Compound  Symmetry  Case  Theory  Wavenumber of the lowest-lying optical phonon at the Brillouin zone centre (negative if imaginary) [cm⁻¹]
Ge7Si  Cm  applied [100]–[010] shear of +6.75%  GFN1-xTB (tight binding)  51.06
LiO2Cl  Cmcm  at 2 GPa  HSE06+D3  47.66